orthorhombic Cu-Ni-Ag-Al compound CuNi<sub>2</sub>Ag<sub>3</sub>Al<sub>2</sub> [Pmm2]; MACE-MPA-0 (machine-learned potential); formation energy referenced to the Pmm2 phases of Cu<sub>3</sub>Ag<sub>3</sub>Al<sub>2</sub> and Ni<sub>3</sub>Ag<sub>3</sub>Al<sub>2</sub>: -3.12 meV atom⁻¹